DFT results

BaSr3S4 (P4/mmm), (001) surface, ending in BaS over SrS, from the bulk band edges
functional: hybrid DFT (HSE06)
CBM depth below vacuum: 1.27 eV

triclinic Fe2GeO5 (P-1), (0 1 0) slab, terminated by Fe2O4 over FeGe2O4, from the bulk band edges
functional: hybrid DFT (HSE06)
CBM depth below vacuum: 4.20 eV

tetragonal BeCdO2 (I-42d), (1 0 2) slab, terminated by O over Cd2Be2O2, from the bulk band edges
functional: DFT (r2SCAN)
CBM depth below vacuum: 4.43 eV

monoclinic V4Sc2O9 (P2/c), (0 1 0) slab, terminated by 3 O over 4 O, from the bulk band edges
functional: hybrid DFT (HSE06)
CBM depth below vacuum: 3.77 eV

monoclinic Ta2Nd2O7Cl2 (C2/m), (0 1 0) slab, terminated by Ta2Nd2O7Cl2 over Ta2Nd2O7Cl2, from the bulk band edges
functional: hybrid DFT (HSE06)
remark: 4f levels left out
CBM depth below vacuum: 2.64 eV

calcite-type CoCO3, (01-18) slab, terminated by O over CoCO, from the bulk band edges
functional: r2SCAN+U
CBM depth below vacuum: 3.67 eV

K3Zn2F7 (I4/mmm), (001) surface, ending in F over K, from the bulk band edges
functional: hybrid DFT (HSE06)
CBM depth below vacuum: 0.34 eV

Ba2LaAg5S6 (C2/m), (31-1) surface, ending in S over Ag, from the bulk band edges
functional: DFT (r2SCAN)
CBM depth below vacuum: 3.06 eV

Hf2Ru3Sb2 (R3m), (01-12) surface, ending in half a plane of Ru over 2 Sb, from the bulk band edges
functional: DFT (r2SCAN)
CBM depth below vacuum: 3.69 eV

double perovskite FeCoLa2O6 (R-3), (10-14) slab, terminated by 2 O over La2CoFeO2, from the bulk band edges
functional: r2SCAN+U
CBM depth below vacuum: 4.01 eV

SrAs2O4 (C2), (60-1) surface, ending in As (out of SrAsO) over O, AsO, O, SrAsO, O, AsO, O, SrO (out of SrAsO) and SrAsO, from the bulk band edges
functional: r2SCAN+rVV10
CBM depth below vacuum: 2.10 eV

orthorhombic WMg2O5 (Cmcm), (0 0 1) slab, terminated by Mg over O, from the bulk band edges
functional: hybrid DFT (HSE06)
CBM depth below vacuum: 4.20 eV

monoclinic MoGdBa2O6 (C2/m), (0 0 1) slab, terminated by O over 2 Ba, from the bulk band edges
functional: r2SCAN+U
CBM depth below vacuum: 1.63 eV

orthorhombic TaNd3O7 (C222_1), (1 1 0) slab, terminated by O over 2 O, from the bulk band edges
functional: hybrid DFT (HSE06)
remark: 4f levels left out
CBM depth below vacuum: 1.68 eV

rhombohedral ZnSe (R3m), (11-20) slab, terminated by ZnSe over ZnSe, from the bulk band edges
functional: hybrid DFT (HSE06)
CBM depth below vacuum: 3.86 eV
experimental value: ZnSe (F-43m): electron affinity = 4.09 eV (300 K)

BaGa(BO3)F2 (P63/m), (10-12) surface, ending in F (out of OF) over O (out of OF) and F, from the bulk band edges
functional: hybrid DFT (HSE06)
CBM depth below vacuum: 1.74 eV

double perovskite TaAlCa2O6, (0 0 1) slab, terminated by 2 O over AlTa, from the bulk band edges
functional: hybrid DFT (HSE06)
CBM depth below vacuum: 1.51 eV

orthorhombic Ba5P4 (Cmce), (1 0 0) slab, terminated by P over 2 Ba, from the bulk band edges
functional: r2SCAN+rVV10
CBM depth below vacuum: 3.07 eV

C12H14O16Zn3 (P-1), (001) surface, ending in HO over O, from the bulk band edges
functional: hybrid DFT (HSE06)
CBM depth below vacuum: 1.43 eV

monoclinic FeSO4F (C2/c), (0 0 1) slab, terminated by half a plane of Fe over O, from the bulk band edges
functional: hybrid DFT (HSE06)
CBM depth below vacuum: 6.65 eV

orthorhombic RuSbAs (Pmn2_1), (1 0 0) slab, terminated by half a plane of RuSbAs over RuSbAs, from the bulk band edges
functional: DFT (r2SCAN)
CBM depth below vacuum: 4.36 eV

monoclinic CrSbP2O8 (P2_1/m), (1 0 -1) slab, terminated by O over 2 O, from the bulk band edges
functional: r2SCAN+U
CBM depth below vacuum: 4.54 eV

YbTaO4 (P2/c), (11-1) surface, ending in O over 2 O, from the bulk band edges
functional: DFT (r2SCAN)
CBM depth below vacuum: 6.34 eV

triclinic NbY3O7 (P-1), (1 0 2) slab, terminated by O over O and O, from the bulk band edges
functional: hybrid DFT (HSE06)
CBM depth below vacuum: 3.03 eV

monoclinic Pd2BaS4 (P2_1/m), (0 0 1) slab, terminated by half a plane of Ba2S2 over S, from the bulk band edges
functional: hybrid DFT (HSE06)
CBM depth below vacuum: 2.58 eV

tetragonal NbBO4 (I4_1/amd), (1 1 0) slab, terminated by 2 O over NbB, from the bulk band edges
functional: DFT (r2SCAN)
CBM depth below vacuum: 5.24 eV

monoclinic Nb2Ca4O9 (P2_1/c), (0 0 1) slab, terminated by half a plane of Ca over O, from the bulk band edges
functional: hybrid DFT (HSE06)
CBM depth below vacuum: 0.08 eV

monoclinic Co2K3F7 (C2), (0 1 0) slab, terminated by Co2K3F7 over Co2K3F7, from the bulk band edges
functional: r2SCAN+U
CBM depth below vacuum: 1.27 eV

orthorhombic AuKS5 (Ibam), (0 1 0) slab, terminated by half a plane of K over AuS2, from the bulk band edges
functional: hybrid DFT (HSE06)
CBM depth below vacuum: 2.25 eV

rhombohedral GaLiRb2F6 (R-3m), (0001) slab, terminated by half a plane of Li over RbF3, from the bulk band edges
functional: hybrid DFT (HSE06)
CBM depth below vacuum: -0.90 eV

perovskite TaSrO2N (I4/mcm), (1 0 1) slab, terminated by half a plane of SrN over O, from the bulk band edges
functional: DFT (r2SCAN)
CBM depth below vacuum: 3.70 eV

triclinic C20H26O16Zn2 (P-1), (1 -1 0) slab, terminated by O (out of ZnC3HO2) over H, C, O, ZnC3HO (out of ZnC3HO2) and CO, from the bulk band edges
functional: hybrid DFT (HSE06)
CBM depth below vacuum: 2.84 eV